Computed values

Calculations on Mg3WRh4 (I4/mmm) with r2SCAN meta-GGA yield an elastic constant (C11) of 303 GPa, an elastic constant (C12) of 97.6 GPa, an elastic constant (C13) of 110 GPa, an elastic constant (C33) of 235 GPa, an elastic constant (C44) of 91.9 GPa and an elastic constant (C66) of 79.3 GPa.

Calculations on π-yttrium borate with r2SCAN meta-GGA yield an elastic constant (C46) of 1.6 GPa.

Calculations on Mn2Ti3VP6O24 (P1) with r2SCAN+U yield an elastic constant (C11) of 195 GPa, an elastic constant (C12) of 103 GPa, an elastic constant (C13) of 100 GPa, an elastic constant (C22) of 216 GPa, an elastic constant (C23) of 101 GPa and an elastic constant (C33) of 224 GPa.

Calculations on Al2InRh3 (P4/mmm) with r2SCAN meta-GGA yield an elastic constant (C11) of 344 GPa, an elastic constant (C12) of 102 GPa, an elastic constant (C13) of 148 GPa, an elastic constant (C33) of 273 GPa, an elastic constant (C44) of 101 GPa and an elastic constant (C66) of 92.4 GPa.

Calculations on RhFe3Hf4 (Pmmm) with r2SCAN meta-GGA yield an elastic constant (C11) of 289 GPa, an elastic constant (C12) of 105 GPa, an elastic constant (C13) of 101 GPa, an elastic constant (C22) of 259 GPa, an elastic constant (C23) of 133 GPa and an elastic constant (C33) of 255 GPa.

With r2SCAN meta-GGA, we obtain for MnVZr (Imma) an elastic constant (C44) of 49.1 GPa, an elastic constant (C55) of 56.3 GPa and an elastic constant (C66) of 51.3 GPa.

Calculations on CoTiZr (P4/nmm) with r2SCAN meta-GGA yield an elastic constant (C11) of 183 GPa, an elastic constant (C12) of 122 GPa, an elastic constant (C13) of 109 GPa, an elastic constant (C33) of 234 GPa, an elastic constant (C44) of 34.7 GPa and an elastic constant (C66) of 69.3 GPa.

Calculations on In2La (Imma) with r2SCAN meta-GGA yield an elastic constant (C44) of 33.0 GPa, an elastic constant (C55) of 36.1 GPa and an elastic constant (C66) of 44.6 GPa.

With r2SCAN+U, we obtain for BaMo(AsO4)2 (P-3) an elastic constant (C15) of 2.7 GPa.

With r2SCAN meta-GGA, we obtain for Mo2VS4 (C2/c) an elastic constant (C44) of 73.1 GPa, an elastic constant (C55) of 77.5 GPa, an elastic constant (C66) of 71.9 GPa, an elastic constant (C15) of 3.8 GPa, an elastic constant (C25) of 12.4 GPa and an elastic constant (C35) of 3.7 GPa.

With r2SCAN meta-GGA, we obtain for Co4Zr4Y5 (I4/m) an elastic constant (C16) of -5.0 GPa.

Calculations on RhMnAs (P-62m) with r2SCAN meta-GGA yield an elastic constant (C11) of 231 GPa, an elastic constant (C12) of 123 GPa, an elastic constant (C13) of 104 GPa, an elastic constant (C33) of 203 GPa and an elastic constant (C44) of 48.9 GPa.

Calculations on Hf2Y2O5Se2 (I4/mmm) with r2SCAN meta-GGA yield an elastic constant (C11) of 238 GPa, an elastic constant (C12) of 65.8 GPa, an elastic constant (C13) of 85.9 GPa, an elastic constant (C33) of 166 GPa, an elastic constant (C44) of 39.6 GPa and an elastic constant (C66) of 89.0 GPa.

With r2SCAN meta-GGA, we obtain for GaAg2Ca8 (C2/m) an elastic constant (C46) of 2.8 GPa.

With r2SCAN meta-GGA, we obtain for HfPd6Au (P4/mmm) an elastic constant (C11) of 277 GPa, an elastic constant (C12) of 104 GPa, an elastic constant (C13) of 164 GPa, an elastic constant (C33) of 232 GPa, an elastic constant (C44) of 91.6 GPa and an elastic constant (C66) of 31.7 GPa.

With r2SCAN+rVV10, we obtain for GaSr3Sb3 (P21/c) an elastic constant (C11) of 65.9 GPa, an elastic constant (C12) of 26.1 GPa, an elastic constant (C13) of 24.3 GPa, an elastic constant (C22) of 69.5 GPa, an elastic constant (C23) of 22.7 GPa and an elastic constant (C33) of 72.0 GPa.

With r2SCAN+rVV10, we obtain for ZnCaBaTe3 (Cmcm) an elastic constant (C44) of 0.4 GPa, an elastic constant (C55) of 21.5 GPa and an elastic constant (C66) of 29.4 GPa.

Calculations on PdFe2Sr3O9 (P-3m1) with r2SCAN+U yield an elastic constant (C11) of 278 GPa, an elastic constant (C12) of 102 GPa, an elastic constant (C13) of 95.9 GPa, an elastic constant (C33) of 278 GPa, an elastic constant (C44) of 82.2 GPa and an elastic constant (C14) of 6.2 GPa.

Calculations on Hf2Ge (P-62m) with r2SCAN meta-GGA yield an elastic constant (C11) of 257 GPa, an elastic constant (C12) of 82.8 GPa, an elastic constant (C13) of 96.6 GPa, an elastic constant (C33) of 202 GPa and an elastic constant (C44) of 98.9 GPa.

With r2SCAN meta-GGA, we obtain for Pd2Y3 (R-3) an elastic constant (C15) of -1.1 GPa.

With r2SCAN+rVV10, we obtain for Sn2Sr5As6 (Pbam) an elastic constant (C11) of 77.4 GPa, an elastic constant (C12) of 33.4 GPa, an elastic constant (C13) of 19.0 GPa, an elastic constant (C22) of 76.5 GPa, an elastic constant (C23) of 26.9 GPa and an elastic constant (C33) of 94.0 GPa.

Calculations on LaGaSe3 (C2/m) with r2SCAN+rVV10 yield an elastic constant (C46) of 1.6 GPa.

With r2SCAN+rVV10, we obtain for Al2GaBiS6 (C2/c) an elastic constant (C11) of 21.5 GPa, an elastic constant (C12) of 9.5 GPa, an elastic constant (C13) of 15.8 GPa, an elastic constant (C22) of 48.5 GPa, an elastic constant (C23) of 22.7 GPa and an elastic constant (C33) of 60.1 GPa.

Calculations on UAm6O12 (R-3) with r2SCAN meta-GGA yield an elastic constant (C11) of 234 GPa, an elastic constant (C12) of 120 GPa, an elastic constant (C13) of 95.5 GPa, an elastic constant (C33) of 240 GPa, an elastic constant (C44) of 58.6 GPa and an elastic constant (C14) of -4.5 GPa.